First-principles data

Q: What does PBEsol+D3 give for rhombohedral HgGeF6 (R-3)?
A: The bulk elastic modulus is 42 GPa.

Task: estimate the HSE06 result for Mg3Si2 (P4/mbm).
Answer: bulk elastic modulus 63 GPa

Task: estimate the SevenNet-0+D3(BJ) (machine-learned potential) result for Be4IrGa (F-43m).
Answer: bulk elastic modulus 205 GPa

Q: What does HSE06 give for tetragonal Mg4RhCd (P4/mmm)?
A: The bulk elastic modulus is 57 GPa.

Task: estimate the SevenNet-0 (machine-learned potential) result for rhombohedral LaNiAuGa (R3m).
Answer: bulk elastic modulus 95 GPa

Q: What does SevenNet-l3i5 (machine-learned potential) give for rhombohedral RbCd2BO3Cl2 (R32)?
A: The bulk elastic modulus is 20 GPa.

Q: What does MACE-MPA-0 (machine-learned potential) give for rhombohedral Ti2In2N (R-3m)?
A: The bulk elastic modulus is 121 GPa.

Q: What does GGA-PBEsol give for Ba2RuCuN (P4/mmm)?
A: The bulk elastic modulus is 64 GPa.